At the r2SCAN+rVV10 level, PmPo(100) with a SiTe2(0001) overlayer shows a work of separation of 1.33 J/m², a shortest distance across of 3.00 Å and a contact potential of 1.75 eV. According to r2SCAN+rVV10 with HSE06 band edges, TaC(100) on an InSb(110) substrate (remark: this method failed a lab check: a barrier's change between two metals on one substrate) has an electron barrier of -0.07 eV and a hole barrier of 0.16 eV. At the r²SCAN level, Be4B on c-BN(001) shows an interface energy of 3.42 J/m². At the HSE06 with r2SCAN's spin-orbit shift level, HfSeS on ZrSSe shows a calculated lower sheet's gap of 1.376 eV and a calculated upper sheet's gap of 1.411 eV. According to HSE06 with spin–orbit coupling, the junction between InxGa1−xSb (x = 0.5) and In0.375Al0.4375Ga0.1875Sb (substrate: In0.8125Ga0.1875Sb(001)) (remark: a layer has next to no gap) has an electron barrier from the first layer into the second of 0.428 eV, a hole barrier from the first layer into the second of 0.171 eV, a calculated first layer's gap of 0.001 eV and a calculated second layer's gap of 0.600 eV. At the r2SCAN+rVV10 with HSE06 band edges level, Pnma Cs2S(001) on I4mm BaSrTi2O6(110) [perovskite (100)] shows a valence offset (film less substrate) of 2.20 eV and a conduction offset (film less substrate) of 2.11 eV. At the r2SCAN+rVV10 level, monolayer WSe2 on NiTe2 shows a unrelaxed work of separation of 0.295 J/m², a spacing of 3.563 Å, a work function of the contact of 4.665 eV and a change of vacuum level on adding the sheet of -0.109 eV. According to HSE06 with spin–orbit coupling, the junction between AlP1−xSbx (x = 0.9375) and InAs0.125P0.5625Sb0.3125 (substrate: GaSb(001)) has a hole barrier from the first layer into the second of 0.022 eV and a calculated first layer's gap of 1.491 eV. According to r2SCAN+rVV10 with HSE06 band edges, TaNi3(100) on an AlAs(110) substrate (remark: this method failed a lab check: a barrier's change between two metals on one substrate) has an electron barrier of 0.80 eV and a hole barrier of 1.18 eV. According to a dielectric-dependent hybrid with spin–orbit coupling, β-AlIn0.5Ga0.5O3/β-Ga2O3 on β-AlIn0.5Ga0.5O3(001) (remark: this method failed a lab check: barrier for holes) has a hole barrier from the first layer into the second of -0.022 eV. At the r2SCAN+rVV10 level, As2S3(010) with a Ni2Si(101) overlayer (remark: this method failed a lab check: work of separation) shows a work of separation of 1.26 J/m². At the r2SCAN+rVV10 level, Ba4Ta2O9(0001) with an orthorhombic BiVO4(001) overlayer shows a work of separation of 0.26 J/m², a shortest distance across of 2.80 Å and an interface dipole of 1.30 eV.